molybdenum (Mo) in #229, substitutional nickel, 108-site supercell / r2SCAN meta-GGA / local magnetic moment on Ni 0.00 μB